At the r²SCAN+rVV10 level, K6InS4 (P63mc) shows an interband ε2 (0.5 eV) of 18, an interband ε2 (0.75 eV) of 5.5, an interband ε2 (1 eV) of 2.1, an interband ε2 (1.25 eV) of 0.82, an interband ε2 (1.5 eV) of 0.93 and an interband ε2 (2 eV) of 0.66. According to r²SCAN, CuAuSb4 (P21/c) has an interband ε2 (0.5 eV) of 68, an interband ε2 (0.75 eV) of 43, an interband ε2 (1 eV) of 39, an interband ε2 (1.25 eV) of 46, an interband ε2 (1.5 eV) of 49 and an interband ε2 (2 eV) of 32. At the r²SCAN level, La2Rh2CuGe3 (Amm2) shows an interband ε2 (3 eV) of 12 and an interband ε2 (5 eV) of 8.7. At the r²SCAN level, LaAuGe2 (Cmcm, No. 63) shows an interband ε2 (0.5 eV) of 74, an interband ε2 (0.75 eV) of 49, an interband ε2 (1 eV) of 36, an interband ε2 (1.25 eV) of 25, an interband ε2 (1.5 eV) of 22 and an interband ε2 (2 eV) of 19. At the r²SCAN level, YAu2Sn (Fm-3m, No. 225) shows an interband ε2 (0.5 eV) of 20, an interband ε2 (0.75 eV) of 24, an interband ε2 (1 eV) of 35, an interband ε2 (1.25 eV) of 52, an interband ε2 (1.5 eV) of 38 and an interband ε2 (2 eV) of 12. According to r²SCAN, Ti3AsN2 (P63/mmc, No. 194) has an interband ε2 (0.5 eV) of 73, an interband ε2 (0.75 eV) of 56, an interband ε2 (1 eV) of 58, an interband ε2 (1.25 eV) of 46, an interband ε2 (1.5 eV) of 33 and an interband ε2 (2 eV) of 17. According to r²SCAN, Ru2Rh6Pt (C2/m, No. 12) has an interband ε2 (0.5 eV) of 278, an interband ε2 (0.75 eV) of 128, an interband ε2 (1 eV) of 78, an interband ε2 (1.25 eV) of 63, an interband ε2 (1.5 eV) of 52 and an interband ε2 (2 eV) of 35. According to r²SCAN, ScMg2Bi (P4/mmm) has an interband ε2 (0.5 eV) of 47, an interband ε2 (0.75 eV) of 22, an interband ε2 (1 eV) of 18, an interband ε2 (1.25 eV) of 17, an interband ε2 (1.5 eV) of 15 and an interband ε2 (2 eV) of 16. According to r²SCAN, HfPdCu2 (Pmmn) has an interband ε2 (3 eV) of 18 and an interband ε2 (5 eV) of 11. According to r²SCAN, YSc3Pt2 (Pmc21, No. 26) has an interband ε2 (3 eV) of 8.6 and an interband ε2 (5 eV) of 11. According to r²SCAN, Pd2AuIn2 (P4/mbm, No. 127) has an interband ε2 (0.5 eV) of 75, an interband ε2 (0.75 eV) of 37, an interband ε2 (1 eV) of 19, an interband ε2 (1.25 eV) of 12, an interband ε2 (1.5 eV) of 12 and an interband ε2 (2 eV) of 17. According to r²SCAN+rVV10, Ti3TaTe8 (R-3m, No. 166) has an interband ε2 (0.5 eV) of 16, an interband ε2 (0.75 eV) of 25, an interband ε2 (1 eV) of 17, an interband ε2 (1.25 eV) of 12, an interband ε2 (1.5 eV) of 8.3 and an interband ε2 (2 eV) of 4.8. According to r²SCAN, Mg3Ag4In (P4/mmm) has an interband ε2 (3 eV) of 8.3 and an interband ε2 (5 eV) of 2.0. At the r²SCAN level, Sr2Zn2Ga (C2/c, No. 15) shows an interband ε2 (3 eV) of 7.9 and an interband ε2 (5 eV) of 4.3. According to r²SCAN, HfSe (I41md) has an interband ε2 (0.5 eV) of 8.6, an interband ε2 (0.75 eV) of 12, an interband ε2 (1 eV) of 21, an interband ε2 (1.25 eV) of 30, an interband ε2 (1.5 eV) of 32 and an interband ε2 (2 eV) of 15. According to r²SCAN, ZrPd4Al3 (R-3m, No. 166) has an interband ε2 (3 eV) of 11 and an interband ε2 (5 eV) of 7.4.